Formula	Symmetry	Case	Theory	Remark	Result
Lu-doped polar orthorhombic HfO2 (Pca2₁) with Lu on 6.25% of cation sites and charge-compensating vacancies on 1.56% of O sites	-	(111) layer biaxially strained by 0%, one Hf30Lu2O63 quasirandom cell, no configurational averaging	PBEsol	not checked against measurements	mean strain-clamped static permittivity, electronic plus ionic 22.1; out-of-plane static relative permittivity of the film, strain-clamped 21.8; average ion-clamped dielectric constant ε∞ 5.07; κ along the long axis a (static, fixed strain) 19.7; static dielectric constant along b at fixed strain 23.9; static dielectric constant parallel to the polarization axis c at constant strain 22.6
gas-phase abstraction Rh(EtCp)(CO)2 + Br → Rh(cyclo[C(CHCH3)CHCHCHCH])(CO)2 + HBr	-	-	r2SCAN-D4//ωB97X-D3(BJ)	the same calculation in ωB97M-V missed its lab check on transition metals' reaction enthalpies	enthalpy change from reactants to products at 298 K -23.3 kJ mol⁻¹
zinc in place of an ruthenium atom in amorphous Ru50Zr50	-	site-averaged	PBEsol on r2SCAN geometries	the same calculation in r2SCAN missed its lab check; a learned potential made the glass; some hops differ from the host atom's; sites were chosen for an easy hop of the host's atom	vacancy-assisted diffusion activation energy measured from the Ru self-diffusion value (difference of migration barriers, less the binding to the vacancy) 0.11 eV
amorphous Ga2O3	-	O atom (bonded to 3 Ga; 3.96 Å from the defect) at an O vacancy holding one H (charge +1; as H on metal; the missing O was bonded to 3 Ga; nearest metals Ga at 1.7 Å, Ga at 1.9 Å, Ga at 2.8 Å, Ga at 2.9 Å and Ga at 3.2 Å)	r2SCAN	such values missed their lab check; a learned potential made the glass	¹⁷O quadrupolar coupling constant C_Q 7.44 MHz; EFG asymmetry parameter η 0.31
amorphous Al2O3 between Mo(110) electrodes with 6.2 more O per nm²	-	Mo atom (bonded to 2 O at 2.15 to 2.25 Å and 7 Mo at 2.54 to 3.12 Å; 3.0 Å from the defect's centre; in the electrode's outer plane) at La on Mo's site (0.6 Å outside the electrode's outer plane) in a stack	PBEsol ΔSCF on r2SCAN geometries	atoms' shifts narrowly missed their lab check; one small model of the interface; the stack has a lower, rebuilt form	Mo 3d5/2 CEBE (zero at EF, scale calibrated to one measured line) 228.00 eV; Mo 3d core-electron binding energy (CEBE) minus its mean inside the electrode without the defect -0.12 eV; initial-state part of ΔEB(Mo 3d) w.r.t. the mean EB of interior electrode sites with the defect absent -0.05 eV; final-state contribution to the Mo 3d core-level shift relative to the mean line inside the electrode without the defect -0.07 eV
thermal ALD of cobalt on a Co(0001) surface from Co(tmeda)Cl2 (tmeda = N,N,N',N'-tetramethylethylenediamine) followed by Si2H6	-	doses: 10 Pa for 2 s then 100 Pa for 10 s, with 5 s purges, tmeda: tetramethylethylenediamine	a mean-field microkinetic model on rev-vdW-DF2 (worse than guessing on published processes)	this model missed its lab check; the model has no sink for the precursor's carbon, so any that stays limits growth; some by-products' volatility is assumed; saturation is unsure, as dense layers rebuild the surface; no growth of Co, with solid Si3N4 favoured; that may be false, as this functional puts deposition too far uphill	net Co growth per cycle at 100 °C 0.00 atoms/nm²
a-InZnO (In:Zn = 1:2)	-	Zn atom (bonded to 4 O; 2.88 Å from the defect) at an O vacancy holding two H (charge 0; as two H on metals; the missing O was bonded to 1 In and 3 Zn; nearest metals Zn at 1.9 Å, Zn at 2.0 Å, In at 2.1 Å, Zn at 2.7 Å and Zn at 2.9 Å)	r2SCAN	not checked against measurements; a learned potential made the glass; with the core hole its sign may differ	Zn 1s XPS binding energy shift (initial-state approximation) referenced to the mean of all Zn sites in the defect-free film 0.66 eV; defect-induced initial-state shift in the Zn 1s binding energy of the same atom 0.28 eV
ferroelectric orthorhombic HfO2	-	Ti incorporated on the Hf sublattice (Ti_Hf), charge +1, spin 1/2, about C1 symmetry, nucleus: Ti with 7 O at 1.89 to 2.26 Å, part of the defect, 2.14 Å from the atom with the most spin	r2SCAN on HSE06 geometries	transition-metal guests' couplings missed their lab check; a lower, rearranged state exists; the electron may be partly the host's own; the orbital term is left out, and may be large; in a test radical the isotropic part was over 25% off the all-electron value	dipolar hyperfine constant T for ⁴⁷Ti (A∥ = a_iso + 2T) -0.19 MHz
non-crystalline Si3N4 with areal densities of 4.3 fluorine atoms/nm² and 4.3 NH groups/nm²	-	etch step (*N)2(*NH)SiF + HF(g) + NH3(g) → (*N)(*NH)SiF2 + *NH + NH3(g) (HF breaking the Si-N back bond (to *N), with NH3 as the proton's relay), Si site with initial bond lengths Si-F 1.59 Å and Si-N 1.69, 1.80, 1.84 Å, breaking the 1.84 Å bond, 1.16 nm² cell	transition-state theory on rev-vdW-DF2//r2SCAN+rVV10	r2SCAN+rVV10 missed its lab check on barriers; its edge-sharing tetrahedra may be unusually reactive; one patch of a glass that a learned potential made; one site of one small amorphous model; the surface is metastable, as it has a lower form; this method's largest rise lies between other states	log10(k/s⁻¹) for barrier crossing from the adsorbed state at 25 °C 6.1; log10(k/s⁻¹) for barrier crossing from the adsorbed state at 250 °C 8.8; log10(k/s⁻¹) for barrier crossing from the adsorbed state at 600 °C 10.3
gas-phase ligand exchange Cu(P(CH3)3)(acac) + Al(CH3)3 → Cu(P(CH3)3)(CH3) + Al(acac)(CH3)2	-	acac: acetylacetonate	r2SCAN-D4//ωB97X-D3(BJ)	not checked against measurements	enthalpy change from reactants to products at 298 K -111.5 kJ mol⁻¹
hydroxylated α-Al2O3(0001) surface with 15.3 nm⁻² of bridging OH	-	reaction O-H* + O-Al(OH)2* → (O)2Al(OH)* + H2O (condensation; following O-H* + AlMe3 → O-AlMe2* + CH4 and then O-AlMe2* + H2O → O-AlMe(OH)* + CH4 and then O-AlMe(OH)* + H2O → O-Al(OH)2* + CH4; the grafted Al is bonded to one O and one OH of the surface), lateral cell size 1.37 nm²	r2SCAN+rVV10	-	length of the newly formed Al–O bond in the product 1.74 Å
gas-phase dissociative electron attachment e⁻ + SnF(hmds) → Sn(hmds) + F⁻	-	hmds: bis(trimethylsilyl)amido	ωB97M-V//ωB97X-D3(BJ)	not checked against measurements	thermochemical threshold Eth(0 K) 1.94 eV
solid GaF3	R-3c	etch reaction GaF3(s) + 2 PEt3(g) → GaF3(PEt3)2(g)	r2SCAN+rVV10	-	total reaction energy per atom removed 0.10 eV
unsaturated Ge bond with Ge_2Si back-bonds near the SiO2/Si0.25Ge0.75(001) interface, Si0.25Ge0.75 being strain-free	-	0.5 Å into the Si0.25Ge0.75 from interface 2, total charge 0, reaction: Ge• + HF → Ge-F + H	r2SCAN+rVV10	one path at one site in one model; a route with other bond changes is lower; not checked against measurements	forward energy barrier 1.83 eV; energy of the transition state relative to the final state 0.42 eV
W	No. 223	B hopping between interstitial positions, highest-energy TS for 3D migration, B neighbors: 5 W	r2SCAN	-	q_Bader(B) -0.90 e; B Bader volume 8.6 Å³
clean TiN(100) surface	-	C atom (in C5H2F5O2; bonded to 2 C and O; one of 2 alike) of reacted hexafluoroacetylacetone (enol) (split into C5H2F5O2 (on Ti) and F (on Ti)), areal coverage of 0.86 per square nanometer	PBEsol ΔSCF on r2SCAN+rVV10 geometries	not checked against measurements; other products may be lower	core-level C 1s binding-energy shift (relative to C bonded to O and 2 C in gaseous Hhfac, a mean over 2 such atoms, after adding the adsorbate-free surface's work function) -4.44 eV
splitting of surface-bound Ta(CH3)2(NH2)Cl2 into surface-bound Ta(CH3)(NH2)Cl2 and CH3 on the nitrogen-terminated (10-11) face of the epsilon phase of TaN	-	-	rev-vdW-DF2	this method missed its lab check; a bond is so stretched that an adsorbate may be little more than its pieces	barrier height from the adsorbed reactant to the transition state 0.22 eV
CH3-terminated Si(111) (one CH3 per surface Si atom)	-	F atom (in CF2; bonded to C; one of 2 alike) of reacted CF2 (turned into C2H3F2 (with CH3 from the slab, on Si)), areal coverage of 0.87 per square nanometer	r2SCAN ΔSCF on r2SCAN+rVV10 geometries	other products may be lower	F 1s core ionization energy (relative to the vacuum level of the surface with no adsorbate, calibrated using one experimental peak) 690.51 eV
Fe	No. 229	(110) cleavage through a layer of interstitial H, hydrogen sheet concentration 4.55/nm², equivalent to 1 in every 4 primitive planar cells, neutral supercell, split at an interlayer distance of 1.97 Å and then relaxed, H on the exposed face	PBEsol	-	q_Bader(H) -0.34 e; closest H-Fe contact 1.763 Å; signed perpendicular distance Δz of H above the outermost atom of the host 0.94 Å; H magnetic moment 0.02 μB
outward C transport at the MnP-type RhSi(011) surface terminated by Si	-	b < a < c, C coverage 1.3 nm⁻², from the lowest-energy site at 2.15–4.3 Å depth to that at ≤ 2.15 Å	BEEF-vdW + harmonic transition-state theory on rescaled rev-vdW-DF2 geometries and vibrations	not checked against measurements; a whole plane shifted sideways, so it may depend on the slab's size	common logarithm of the first-order rate constant (s⁻¹) at 200 °C 3.5; common logarithm of the first-order rate constant (s⁻¹) at 300 °C 5.2; common logarithm of the first-order rate constant (s⁻¹) at 400 °C 6.4
amorphous In-Ga oxide (In:Ga = 1:2)	-	O atom (neighbours Ga at 1.86 Å (which has 4 O), Ga at 1.97 Å (4 O), Ga at 2.07 Å (5 O); 1.7 Å from the defect) at an O vacancy holding one H (charge 0; as H on metal; the missing O was bonded to 4 Ga; nearest metals Ga at 1.7 Å, Ga at 2.0 Å, Ga at 2.1 Å, Ga at 2.1 Å and Ga at 3.3 Å)	HSE06 on r2SCAN geometries	a learned potential made the glass; this form is never the stable one in HSE06	integrated s spin density within the atom's PAW sphere 0.009 electrons; p-orbital spin population in the atom's PAW sphere 0.081 electrons
fluorinated anatase TiO2(001), with 4.7 terminal F per nm²	-	etch step *TiF + HF(g) → *TiF-F + H (on 1 O) (HF splitting its H-F bond), 1.28 nm² cell	r2SCAN+rVV10	the saddle covers only a later part of the step	zero-point energy correction to the activation barrier, relative to the adsorbed state -0.06 eV; ΔZPE of the transition state relative to the separated reactants -0.01 eV
W/o-ZrO2/W stack in short circuit ((001)-oriented Pca2_1 film, (110)-oriented metal)	-	8 cation planes thick, bcc W strained to fit the film, abrupt single-domain model, polarization counted from cubic fluorite, with 1/2 O added for each outermost cation at its top interface	RPBE on r2SCAN+rVV10 geometries	not checked against measurements	shift in the average of the top and bottom electron barriers on switching the polarization from down to up -0.29 eV; ΔE (Pup state minus P_down state) 0.00 J/m²
Cl/In0.5Ga0.5As(110) with 4.1 Cl atoms nm⁻² adsorbed on the originally clean surface	-	removal of one surface atom as InCl(g), A = 1.46 nm² per surface cell	r2SCAN+rVV10	not checked against measurements; a rebuilt layer, which a real surface needn't reach; an upper bound; the alloy is an ordered stand-in	ΔE_removal at the most favorable site found, with any ligands drawn from the surface 2.92 eV